At the DFT-r2SCAN level, PbAl2O4 in P1 shows a net spin moment of 0.00 μB/atom.
At the DFT-r2SCAN level, MgIn2Ge3O10 in Amm2 shows a ΔHf of -1.89 eV atom⁻¹.
According to r2SCAN+rVV10, the (102) surface of GeBr2 in Pnma has a surface energy per unit area of 0.11 J/m2.
At the DFT-PBEsol level, ScPdSn in F-43m shows a cell volume per atom of 21.1 Å^3/atom.
At the DFT-r2SCAN level, an YNiGe2(131) slab in Cmcm (remark: on (131), with the saddle 0.14 eV below the gas) shows a ΔE‡_diss from H2(g) (r²SCAN) of 0 eV.
According to DFT-r2SCAN, a Pd3Pb(111) slab in Pm-3m has a surface energy per unit area of 1.12 J/m2.
At the the study of doping limits (r2SCAN+rVV10, against HSE06's band edges) level, ErGaS3 in Ama2 shows an n-type doping limit below the conduction band minimum of 0.15 eV and a lowest Fermi level attainable by p-type doping, referenced to the VBM of 0.53 eV.
According to DFT-r2SCAN, Mg9PtAu8Sn5Ge4 in I-4m2 has a volumetric mass density of 8.42 g cm⁻³, a decomposition energy ΔEd (compound minus competing phases) of 31 meV atom⁻¹, an energy of cohesion of 3.41 eV atom⁻¹ and a total density of states (TDOS) at EF of 0.36 per eV per atom.
At the r2SCAN+rVV10 level, Na2SO4 in P6_222 shows a ΔHf of -1.97 eV atom⁻¹. Experimentally, Na2SO4 (Fddd) has a formation enthalpy of -330.48 kcal/mol (291 K).
According to DFT-r2SCAN, PdAu17Al36 in P4/mmm has a modulus of elasticity in shear of 45 GPa and a tensile modulus of 121 GPa.
At the DFT-r2SCAN level, Ti2GaO in P63/mmc (remark: the magnetic order is undecided) shows a maximum local magnetic moment of 0.19 μ_B, a saturation magnetisation μ_0M_s of 0.00 T, an unsigned degree of spin polarisation at EF of 0.00 % and a ferromagnetic stabilization energy relative to the lowest competing magnetic order of -1 meV per magnetic atom.
According to BEEF-vdW, Ta3W2Ni4 in I4/mmm (compare: mixture) has a DFT formation energy E_form (BEEF-vdW) of -0.235 eV atom⁻¹, a formation energy uncertainty from the BEEF-vdW ensemble of 0.029 eV atom⁻¹, an uncertainty in the energy above the competing-phase mixture of 11 meV atom⁻¹ and a fraction of the ensemble in which it is lower in energy than the mixture of competing phases of 8 %.
At the DFT-HSE06 level, Sr3Ca4O5(O2)2 in I4/mmm shows a calculated Eg of 4.47 eV.
At the DFT (LDA) level, HfNb2C2 in R-3m shows a modulus of elasticity in shear of 118 GPa and a tensile modulus of 305 GPa.
According to r2SCAN+rVV10, ordered Ga0.25Al0.75N in Cm has a volumetric mass density of 4.04 g cm⁻³, a decomposition energy ΔEd (compound minus competing phases) of 5 meV atom⁻¹ and an energy of cohesion of 5.61 eV atom⁻¹.
According to DFT-r2SCAN, Ni5ZnGe3 in P6_3/mcm has a net spin moment of 0.00 μB/atom.